CGe2Si5 (Pmm2) was studied in optB88-vdW, where its computed VBM–CBM gap equals 0.0 eV.